Simulation summary

low-density a-InGaZnO₄ model with ρ = 5.53 g·cm⁻³, In atom (bonded to 6 O at 2.16 to 2.32 Å), pristine, quenched model 2 by r2SCAN with semicore states (remark: such values missed their lab check, which had only other elements; a learned potential made the glass) -> ¹¹⁵In quadrupolar coupling constant C_Q 131 MHz